Computed values

Compound & Case & Theory & Remark & Mean initial-state O 1s binding-energy shift (relative to the same atoms without the defect) [eV] \\
\hline
amorphous InGaZnO$_4$ quenched at 270 K/ps & 11 O atoms (those within 4 Å of the defect) at an O vacancy (charge 0; the missing O was bonded to 2 Ga and 1 Zn; nearest metals Zn at 1.6 Å, Ga at 1.8 Å, Ga at 1.8 Å, Zn at 3.2 Å and In at 3.4 Å) & DFT-r2SCAN & not checked against measurements; a learned potential made the glass & 0.15 \\